Simulation summary

formula & case & method & remark & result \\
\hline
Co/Si-terminated CoSi(100) with one Si atom 3.0 Å below the surface replaced by In & - & r2SCAN+rVV10 on rescaled rev-vdW-DF2 geometries & the same calculation in rev-vdW-DF2 missed its lab check on pure metals; the slab may have a lower magnetic state; the clean slab may be magnetic & substitutional impurity formation energy (μ_In set by gaseous InH3 minus 3/2 H2, μ_Si by bulk solid Si) 0.67 eV \\
amorphous InGaZnO4 cooled from the melt at 3 K/ps & O atom (bonded to 1 In, 1 Ga and 1 Zn; 3.31 Å from the defect) at an O vacancy (charge 0; the missing O was bonded to 2 In, 1 Ga and 1 Zn; nearest metals Zn at 1.5 Å, In at 1.9 Å, Ga at 2.1 Å, In at 3.0 Å and Ga at 3.6 Å) & DFT-r2SCAN & not checked against measurements; a learned potential made the glass; includes a lasting rearrangement of the glass; with the core hole its sign may differ & initial-state O 1s core-level binding energy shift relative to the O average in the defect-free film -0.33 eV; O 1s binding energy shift in the initial-state approximation, relative to the same atom without the defect -0.09 eV \\
clean TiN (100) facet & reaction ZrCl4 → ZrCl3* + Cl* at a full inhibitor layer of butanethiol (bound by BuSH → C4H9S* + ½ H2; 5.6 per nm²), less one molecule per cell,, supercell area 1.78 nm², p_gas = 10 Pa & transition-state theory on rev-vdW-DF2//r2SCAN+rVV10 & not checked against measurements; an unconfirmed saddle; its electronic state is in doubt; the inhibitors move aside, over an unknown barrier; the reference layer relaxed to a lower form; with estimated vibrations & log10 of the rate constant from the adsorbed state in s⁻¹ at 250 °C -1.8 \\
amorphous InGaZnO_x (In/Ga/Zn molar ratio 2/3/1) & H atom (neighbours Ga at 1.61 Å (which has 3 O), In at 2.08 Å (5 O); nearest O at 2.65 and 2.67 Å) at an O vacancy holding one H (charge 0; as H on metal; the missing O was bonded to 2 In, 1 Ga and 1 Zn; nearest metals In at 1.9 Å, In at 2.0 Å, In at 2.6 Å, In at 2.8 Å and Ga at 3.4 Å) & DFT-r2SCAN & not checked against measurements; a learned potential made the glass; this form is never the stable one in HSE06 & A_iso(¹H) 11.1 MHz; A_min(¹H) (hyperfine principal value of smallest magnitude) 9.7 MHz; principal value of A(¹H) with the second-largest magnitude 10.3 MHz; A_max(¹H) (hyperfine principal value of largest magnitude) 13.2 MHz \\
intermediate of the gas-phase ligand exchange Ni(CH2CHCH2)Cp + BH3 → NiHCp + BH2CH2CHCH2 & singlet state, after bond formation but before bond cleavage & ωB97X-D3(BJ) & - & S − S(separated reactants) at 298 K and 1 bar -155.5 J/(mol K); internuclear distance R(Ni–B) of the additional bond between the two reactant fragments 2.32 angstrom; order of the additional nickel-boron bond between the two reacting species from Mayer analysis 0.28; Hirshfeld group charge Q of the atoms originating from the first reactant 0.25 e \\
clean (110) surface of tungsten & HfCl4 adsorbed on a full inhibitor layer of benzaldehyde (bound by benzaldehyde → C7H5O* + ½ H2; 2.0 per nm²), 1.48 nm² of surface per supercell & transition-state theory on rev-vdW-DF2//r2SCAN+rVV10 & not checked against measurements; the inhibitors move aside, over an unknown barrier; with estimated vibrations & activation energy of non-dissociative desorption at 250 °C (Arrhenius) 1.17 eV; 150 °C rate constant for desorption as the intact molecule, as log10(k/s⁻¹) 4.4; 250 °C rate constant for desorption as the intact molecule, as log10(k/s⁻¹) 7.1; 350 °C rate constant for desorption as the intact molecule, as log10(k/s⁻¹) 8.9 \\
pyridine on clean Cu(100) & associative (non-dissociative) adsorption at 0.99 nm⁻² & r2SCAN+rVV10 & - & substrate deformation energy E_def,sub 0.17 eV; adsorbate preparation energy 0.33 eV; interaction energy (E_int) of the distorted fragments, adsorbate and surface -1.71 eV; E_ads,nl (nonlocal dispersion part of the adsorption energy) -0.56 eV \\
the reaction MoOBr* → MoO* + Br* on Si-terminated Mo3Si(110) & - & harmonic transition-state theory on rev-vdW-DF2 & this method missed its lab check on barriers & log10 of the rate constant of the forward reaction in s⁻¹ at 200 °C 5.9; log10 of the rate constant of the forward reaction in s⁻¹ at 300 °C 7.1; log10 of the rate constant of the forward reaction in s⁻¹ at 400 °C 7.9; 300 °C reverse rate constant per site at unit coverages, log10(k/s⁻¹) 11.8 \\